Calculations on EuLu2ZnO5 [#140] with PBE+U yield a magnetization M of 0.78 Bohr magnetons per atom.

With HSE, we obtain for a sheet of MnI2 a magnetization M of 1.67 Bohr magnetons per atom.

With GGA-PBEsol, we obtain for Ta4CrC5 [#166] ((10-10) plane strained biaxially by -0.5%) a magnetization M of 0.17 Bohr magnetons per atom.

Calculations on PbRuO3 [#221] with GGA-PBEsol yield a magnetization M of 0.24 Bohr magnetons per atom.

With GGA-PBEsol, we obtain for ordered CrP0.5As0.5 [#187] a magnetization M of 1.06 Bohr magnetons per atom.

Calculations on BiRuFe2O6 [R3] with GGA-PBE yield a magnetization M of 0.10 Bohr magnetons per atom.

With PBE+D3(BJ)+U, we obtain for AgNdO2 [#141] a magnetization M of 0.74 Bohr magnetons per atom.

Calculations on PtCoNi6 [P4/mmm] with LAK yield a magnetization M of 0.89 Bohr magnetons per atom.